DFT results

When the reaction Ge2H6(g) → GeH3* + GeH3* (dissociative adsorption; the two halves go to facing atoms of two dimer rows) at whichever two nearby dimer atoms give the lowest path (bare Si and bare Si) on Si(001)-2×1, clean, simulated with four surface dimers per cell (cell cross-section 1.18 nm² parallel to the surface) is calculated with HSE06-D3(BJ)//r²SCAN+rVV10 (remark: r2SCAN+rVV10 missed its lab check on barriers; a spin crossing wasn't calculated; a state with two lone dangling bonds may have a lower, spin-polarized form), the barrier height referenced to the adsorbed state is 0.57 eV, the ΔE‡ measured from the infinitely separated reactants is -0.34 eV and the ΔE‡_overall, largest rise from any state to a subsequent one is 0.57 eV. We ran optB88-vdW//r²SCAN+rVV10 on the reaction OH* + BuSH → SBu* + H2O (BuSH = butanethiol) on 4H-SiC(0001) with 1 ML of OH (one atop each surface Si) (cell footprint 0.98 nm²) (remark: r2SCAN+rVV10 missed its lab check on barriers; a higher saddle may lie on the way; on the hexagonally stacked one of this polytype's two terraces) and found that its surface reaction barrier starting from the adsorbed state is 3.24 eV and its transition-state level, with the zero of energy at the separated reactants is 2.60 eV. We ran rev-vdW-DF2//r²SCAN+rVV10 on the reaction O-H* + WF6 → O-WF5* + HF (first ligand exchange) on silanol-terminated SiO2(101) in the α-cristobalite structure, αOH = 4.9 OH/nm² (single silanols only) (cell cross-section 1.63 nm² parallel to the surface) (remark: r2SCAN+rVV10 missed its lab check on barriers) and found that its barrier height referenced to the adsorbed state is 0.83 eV, its ΔE‡ measured from the infinitely separated reactants is 0.58 eV, its reverse reaction barrier relative to the adsorbed product state is 0.73 eV and its energetic span of the reaction path, desorption included (largest rise from any state to a later one) is 0.83 eV. When the reaction N-H* + IMe → N* and (IMe·H)* (IMe = 1,3-dimethylimidazol-2-ylidene) on amorphous Si3N4 with 4.3 NH2 and 4.3 NH per nm² (1.16 nm² cell) is calculated with HSE06-D3(BJ)//r²SCAN+rVV10 (remark: r2SCAN+rVV10 missed its lab check on barriers; its edge-sharing tetrahedra may be unusually reactive; one patch of a glass that a learned potential made; the slab has a lower form), the surface reaction barrier starting from the adsorbed state is 0.48 eV and the transition-state level, with the zero of energy at the separated reactants is -0.54 eV. We ran HSE06-D3(BJ)//r²SCAN+rVV10 on the reaction SiHCl(g) + H* → SiH2Cl* (insertion in a surface bond) at a surface Ge atom next to Si on Si(001) surface with a 2×1 surface unit cell and H termination (cell cross-section 2.36 nm² parallel to the surface) (remark: not checked against measurements; a lower path may exist) and found that its barrier height referenced to the adsorbed state is 0.33 eV, its ΔE‡ measured from the infinitely separated reactants is -0.75 eV and its barrier for the reverse reaction is 2.00 eV. We ran rev-vdW-DF2//r²SCAN+rVV10 on the reaction Cl* + H* → HCl(g) (recombinative desorption) at neighbouring atoms of two dimers in one row (Ge-Cl and Ge-H) on otherwise clean Ge(001)-2×1 with its in-plane lattice constant strained by −3.0% (cell cross-section 2.41 nm² parallel to the surface) (remark: r2SCAN+rVV10 missed its lab check on barriers; a state with two lone dangling bonds may have a lower, spin-polarized form) and found that its activation energy Ea is 1.07 eV, its reverse reaction barrier relative to the adsorbed product state is 0.01 eV and its energetic span of the reaction path, desorption included (largest rise from any state to a later one) is 1.39 eV. We ran r²SCAN+rVV10 on the reaction W(CO)6 → W(CO)5* + CO on amorphous Al2O3 with 7.2 OH/nm² (cell footprint 1.11 nm²) (remark: this method missed its lab check on barriers; includes a surface proton's move; one patch of a glass that a learned potential made; other bonds change too; the slab has a lower form) and found that its surface reaction barrier starting from the adsorbed state is 1.35 eV. We ran rev-vdW-DF2//r²SCAN+rVV10 on the ligand transfer O* + CCl4 → O-CCl3* + Cl*, which hands Cl to a top Ti atom (originally bonded to 5 O) on clean (110) facet of rutile-structured TiO2 (simulation cell with a 1.15 nm² cross-section parallel to the surface) (remark: not checked against measurements; sensitive to the slab's thickness; the saddle may be that of another motion) and found that its E(TS) − E(adsorbed state) is 1.10 eV, its relative energy of the transition state, with the separated reactants as zero is 0.52 eV and its max_(i<j) (Ej − Ei) along the reaction path is 1.10 eV. When the reaction BuSH → SH* + C4H9* (BuSH = butanethiol) on clean (111) facet of Cu (cell footprint 0.88 nm²) is calculated with RPBE//r²SCAN+rVV10 (remark: r2SCAN+rVV10 missed its lab check on barriers), the surface reaction barrier starting from the adsorbed state is 1.10 eV and the transition-state level, with the zero of energy at the separated reactants is 1.32 eV.